{"compound": "Zn at the Σ13 symmetric tilt grain boundary of bcc Mo with boundary plane (431) and tilt axis [-111]", "system": "one solute atom per 1.01 nm²", "method": "RPBE", "remark": "only its sign in r2SCAN was checked against measurements", "Rice-Wang embrittlement energy per solute atom, signed negative for embrittlers and positive for cohesion enhancers, solute at its lowest-energy site on either fracture surface [eV]": -1.04}
{"compound": "P-doped Σ9 (221)[1-10] symmetric tilt grain boundary of fcc Cu", "system": "one solute atom per 0.77 nm²", "method": "RPBE", "remark": "only its sign in r2SCAN was checked against measurements", "Rice-Wang embrittlement energy per solute atom, signed negative for embrittlers and positive for cohesion enhancers, solute at its lowest-energy site on either fracture surface [eV]": -0.59}